Calculated properties

1. freestanding HfO2 membrane with (110) faces and 6 cation layers, derived from the tetragonal P42/nmc polymorph, indices for (a, b, c) = (3.6, 3.6, 5.2) Å, 1 H2O(ads) per 26 Å² on each side: one-shot HSE06 on r2SCAN+rVV10 orbitals and geometries (remark: the same calculation in r2SCAN+rVV10 missed its lab check; it may have no barrier to the lower form; only metastable) specific surface energy (mean of both faces, relative to the crystal and free H2O at 0 K) 0.77 J/m2
2. COOH_ad → CO2_ad + H_ad on δ-Ni2Si (100) (Ni-terminated, axes b < a < c): harmonic transition-state theory on RPBE//rev-vdW-DF2 base-10 logarithm of the forward reaction rate constant in s⁻¹ at 200 °C 2.7, base-10 logarithm of the forward reaction rate constant in s⁻¹ at 300 °C 4.6, base-10 logarithm of the forward reaction rate constant in s⁻¹ at 400 °C 6.0, log₁₀(k_−1/s⁻¹), reverse step, per site with θ = 1 for each reacting adsorbate, T = 300 °C 3.8
3. hexagonal GaN, substitutional As on the Ga site (AsGa), charge +1, spin 1/2, about C3v symmetry, nucleus: Ga with 4 N at 1.95 Å, 3.03 Å from the atom with the most spin: DD-PBE0 on HSE06 geometries (remark: this charge is never the stable one) ⁶⁹Ga nuclear quadrupole coupling eQV_zz/h 2.33 MHz, site spin magnetisation (Voronoi-cell integration) 0.003 electrons
4. aqueous cleavage of the Si-O bond of Si(OH)2F-OSiH3 (a cluster model of SiO2) by water (helped by acetic acid), associative pathway, 3 additional explicit waters, etchant concentration 1 mol/L: LC-ωPBE-D3(BJ)/SMD//B3LYP-D4 (remark: this method missed its lab check; in ωB97M-V/SMD it lies below a neighboring minimum, so is no barrier from that side) ΔG(TS3, H transfer) vs. separated reactants at 25 °C 48.1 kJ mol⁻¹
5. amorphous indium gallium zinc oxide with an atomic ratio of In:Ga:Zn = 1:1:4, O atom (bonded to 1 In, 1 Ga and 1 Zn at 1.83 to 2.14 Å), sample 3, generated by quenching, no defect introduced: LAK on r2SCAN geometries (remark: such values missed their lab check; a learned potential made the glass) oxygen-17 quadrupolar coupling C_Q 4.77 MHz
6. wurtzite-type Al0.67Sc0.33N with boron substituted on 8.33% of the cation sites, fully relaxed, single Al28Sc16B4N48 SQS, single domain: DFT-LDA (remark: not checked against measurements) elastic stiffness constant C11 299 GPa, elastic stiffness constant C12 158 GPa, elastic stiffness constant C13 131 GPa, elastic stiffness constant C33 177 GPa, elastic stiffness constant C44 98 GPa
7. the reaction Mo((CH3)3CN)2(N(CH3)2)2* + O* → Mo(CH3C(CH2)(CH3)N)((CH3)3CN)(N(CH3)2)2* + OH* on Mo(111): harmonic transition-state theory on r2SCAN+rVV10//rev-vdW-DF2 (remark: the same calculation in rev-vdW-DF2 missed its lab check on barriers) log₁₀(k_1/s⁻¹), forward step, per site with θ = 1 for each adsorbed reactant, T = 200 °C 5.4, log₁₀(k_1/s⁻¹), forward step, per site with θ = 1 for each adsorbed reactant, T = 300 °C 6.7, log₁₀(k_1/s⁻¹), forward step, per site with θ = 1 for each adsorbed reactant, T = 400 °C 7.6, log₁₀(k_−1/s⁻¹), reverse step, per site with θ = 1 for each reacting adsorbate, T = 300 °C 8.6
8. Y,F-codoped polar orthorhombic ZrO2 (Pca2₁) with Y on 12.5% of cation sites and F on 6.25% of anion sites, stress-free, one Zr28Y4O60F4 SQS, homogeneous ferroelectric reversal along the tetragonal-mediated path: r2SCAN+rVV10 (remark: not checked against measurements; the tetragonal structure is distorted) ferroelectric switching barrier 44.9 meV per formula unit, E_reversed − E_initial (dopants fixed in place) 18.3 meV per formula unit, spontaneous polarisation along c, taken as half the switched charge 47.2 μC/cm²
9. gas-phase reaction WOF4(thf) → WOF4 + THF, thf: tetrahydrofuran: a collision-limit estimate on CCSD(T)//PBE0-D3(BJ) (remark: not checked against measurements) maximum possible log10 k∞ at 200 °C, k∞ in s⁻¹ 6.7, maximum possible log10 k∞ at 300 °C, k∞ in s⁻¹ 8.7, maximum possible log10 k∞ at 400 °C, k∞ in s⁻¹ 10.1
10. aqueous cleavage of the As-O bond of As(OH)2-OAs(OH)2 (a cluster model of the native oxide of a III-V compound of As) by HF with H3O⁺, with 3 extra waters treated explicitly, 1 mol L⁻¹ preassembled etchant, direct pathway involving no adduct: LC-ωPBE-D3(BJ)/SMD//B3LYP-D4 (remark: this method missed its lab check) ΔG_RC relative to isolated reactants (T = 25 °C) 17.9 kJ mol⁻¹, Gibbs energy at 25 °C of the activated complex (formation of As–F, rupture of As–O, 2 hydrogen transfers) taking the separated reactants as zero 58.1 kJ mol⁻¹, G_rel of the product complex (25 °C, reference: infinitely separated reactants) 6.6 kJ mol⁻¹
11. interface-adjacent O vacancy in the Al2O3/4H-SiC(0001) heterostructure, 5.4 Å into the amorphous Al2O3 from interface 1, the Si face, (0001), of 4H-SiC against Al2O3, at a site bonded to 3 Al, Fermi level at the VBM of 4H-SiC, against O2 molecules: hybrid DFT (HSE06) (remark: one site in one model; not checked against measurements) formation energy (q = +1) 6.82 eV, formation energy (q = 0) 6.69 eV
12. Ti5Si3 (P6_3/mcm), single Ti self-diffusion hop by the vacancy mechanism, Ti(6g) → equivalent site, jump length 3.22 Å, fractional displacement (-0.25, 0.25, 0): r2SCAN + a wind-force scattering model (remark: this method missed its lab check; may be far off, as the crystal has few carriers; rough, as the atom's moment jumps along the path; not relaxed in its magnetic state; its sign is often wrong in transition metals) K (= Z*_w·ρ, j ∥ jump direction, negative along the electron flow) 628 μΩ cm